Computed values

| Compound | Symmetry | Theory | Result |
|---|---|---|---|
| Lu3 O7 Ta1 | C222₁ | DFT (r2SCAN) | nearest neighbours (Ta–O) 1.91 Å; nearest neighbours (Lu–O) 2.17 Å |
| Au2 Ge1 S3 | Cmc2₁ | DFT (r2SCAN) | refractive indices for light polarised (along a) 2.360; refractive indices for light polarised (along b) 2.694; refractive indices for light polarised (along c) 2.747 |